Q: What does HSE06-D3(BJ)//r2SCAN+rVV10 with a ωB97M-V cluster correction give for the etch step (*Si)SiH2(OH) + HCl(g) → *SiH + SiH2Cl(OH)(g) (HCl breaking the last Si-Si back bond) on Si(111):H (1 H per top Si) (computational cell spanning 1.15 nm² in the surface plane) (remark: not checked against measurements)?
A: The initial-state adsorption energy E_ad (negative for binding) is -0.30 eV, the ΔE (separated reactants → separated products) is -0.79 eV, the E(adsorbed products) − E(separated reactants) is -1.07 eV and the desorption energy E_des of the volatile product is 0.29 eV.

Q: What does ωB97M-V//r2SCAN+rVV10 give for the etch step (*NH)2(*O)SiF + HF(g) → (*NH)(*O)SiF2···*NH2 (HF adding across the Si-N back bond; NH in place of two of the site's O neighbours) on hydroxylated (101) surface of α-cristobalite SiO₂ with 4.9 single silanol groups nm⁻² (simulation cell with a 1.63 nm² cross-section parallel to the surface) (remark: not checked against measurements)?
A: The binding energy of the reactant on the surface before reaction (negative if bound) is -0.45 eV, the reaction energy from the separated reactants to the product is -0.31 eV and the ΔE_rxn (separated reactants → product, most favourable site found) is -0.50 eV.

Q: What does r2SCAN+rVV10 give for the reaction SiHCl3(g) → SiCl3* + H* (dissociative adsorption) at neighbouring atoms of two dimers in one row (bare Ge and bare Ge) on clean Si(001)-2×1 (2.36 nm² cell) (remark: not checked against measurements)?
A: The pre-reaction adsorption energy, negative when bound is -0.43 eV.